Simulation summary

a dielectric-dependent hybrid + spin-orbit coupling predicts that the junction between AgTa0.25Sb0.75O3 and PbTiO3 on PbTiO3(001) has a valence band step from the second layer to the first layer of -0.637 eV, a calculated energy gap of the first layer of 2.15 eV and a calculated energy gap of the second layer of 2.47 eV.
a dielectric-dependent hybrid + spin-orbit coupling predicts that Ba0.5Sr0.5HfO3/KTa0.5Nb0.5O3 on SrSnO3(001) has a valence band step from the second layer to the first layer of -0.414 eV, a calculated energy gap of the first layer of 5.99 eV and a calculated energy gap of the second layer of 3.18 eV.
a dielectric-dependent hybrid + spin-orbit coupling predicts that the junction between β-Al0.75Ga1.25O3 and β-Al0.5Ga1.5O3 on β-Ga2O3(−201) (remark: this method failed a lab check: barrier for holes) has a valence band step from the second layer to the first layer of -0.0866 eV.
HSE06 + spin-orbit coupling predicts that the junction between GaAs0.5625P0.1875Sb0.25 and Ge on Ge(110) has a valence band step from the second layer to the first layer of -0.284 eV, a calculated energy gap of the first layer of 1.12 eV and a calculated energy gap of the second layer of 0.716 eV.
When the interface of Ge with CdS is measured, the valence band offset is 1.73 eV (Ge's edge is the higher, no intralayer). HSE06 + spin-orbit coupling gives the junction between Ge and CdS on ZnSe0.75Te0.25(110) a valence band step from the second layer to the first layer of 1.91 eV, a calculated energy gap of the first layer of 0.352 eV and a calculated energy gap of the second layer of 2.08 eV.
a dielectric-dependent hybrid + spin-orbit coupling gives the junction between LaGa0.75Lu0.25O3 and K0.5Ag0.5TaO3 on BaTiO3(001) a valence band step from the second layer to the first layer of -0.0109 eV, a calculated energy gap of the first layer of 5.98 eV and a calculated energy gap of the second layer of 3.58 eV.
a dielectric-dependent hybrid + spin-orbit coupling predicts that LaGaO3/La0.5Y0.5Al0.75Lu0.25O3 on La0.5Y0.5Al0.75Lu0.25O3(001) has a valence band step from the second layer to the first layer of -0.329 eV, a calculated energy gap of the first layer of 6.04 eV and a calculated energy gap of the second layer of 6.80 eV.
a dielectric-dependent hybrid + spin-orbit coupling predicts that the junction between BaSnO3 and SrZrO3 on Ba0.5Pb0.5SnO3(001) has a valence band step from the second layer to the first layer of -0.0340 eV, a calculated energy gap of the first layer of 3.18 eV and a calculated energy gap of the second layer of 5.93 eV.
a dielectric-dependent hybrid + spin-orbit coupling predicts that the junction between β-Ga2O3 and β-AlGaO3 on β-AlIn0.25Ga0.75O3(001) (remark: this method failed a lab check: barrier for holes) has a valence band step from the second layer to the first layer of 0.136 eV.
a dielectric-dependent hybrid + spin-orbit coupling gives the junction between Ba0.5Pb0.5HfO3 and Sr0.5Pb0.5HfO3 on Sr0.5Pb0.5HfO3(001) a valence band step from the second layer to the first layer of -0.285 eV, a calculated energy gap of the first layer of 4.37 eV and a calculated energy gap of the second layer of 4.27 eV.
HSE06 + spin-orbit coupling gives Mg0.125Zn0.875O/Mg0.25Cd0.25Zn0.5O on Mg0.125Zn0.875O(0001) (remark: this method failed a lab check: barrier for holes) a valence band step from the second layer to the first layer of 0.0545 eV.
a dielectric-dependent hybrid + spin-orbit coupling predicts that the junction between KTaO3 and SrZr0.75Ge0.25O3 on SrSnO3(001) has a valence band step from the second layer to the first layer of 0.205 eV, a calculated energy gap of the first layer of 3.66 eV and a calculated energy gap of the second layer of 5.99 eV.
HSE06 + spin-orbit coupling gives the junction between In0.125Ga0.875N and Al0.125Ga0.875N on GaN(0001) (remark: this method failed a lab check: barrier for holes) a valence band step from the second layer to the first layer of 0.242 eV.
a dielectric-dependent hybrid + spin-orbit coupling predicts that the junction between β-Ga2O3 and β-AlIn0.25Ga0.75O3 on β-Al0.5In0.5GaO3(010) (remark: this method failed a lab check: barrier for holes) has a valence band step from the second layer to the first layer of 0.107 eV.
a dielectric-dependent hybrid + spin-orbit coupling predicts that the junction between β-Al1.25Ga0.75O3 and β-AlGaO3 on β-Al1.5Ga0.5O3(−201) (remark: this method failed a lab check: barrier for holes) has a valence band step from the second layer to the first layer of -0.0709 eV.
HSE06 + spin-orbit coupling predicts that the junction between Al0.375Ga0.625As0.8125P0.1875 and Hg0.125Zn0.125Mg0.75S0.6875Se0.3125 on GaAs(110) has a valence band step from the second layer to the first layer of 1.65 eV, a calculated energy gap of the first layer of 1.93 eV and a calculated energy gap of the second layer of 2.99 eV.
HSE06 + spin-orbit coupling gives the junction between Al0.1875Ga0.8125As and Ge on Ge(110) a valence band step from the second layer to the first layer of -0.720 eV, a calculated energy gap of the first layer of 1.54 eV and a calculated energy gap of the second layer of 0.716 eV.
HSE06 + spin-orbit coupling predicts that the junction between MgS and Ge on GaAs(110) has a valence band step from the second layer to the first layer of -3.31 eV, a calculated energy gap of the first layer of 4.53 eV and a calculated energy gap of the second layer of 0.711 eV.
a dielectric-dependent hybrid + spin-orbit coupling predicts that β-Al0.25Ga1.75O3/β-Al0.75Ga1.25O3 on β-Ga2O3(001) (remark: this method failed a lab check: barrier for holes) has a valence band step from the second layer to the first layer of 0.0446 eV.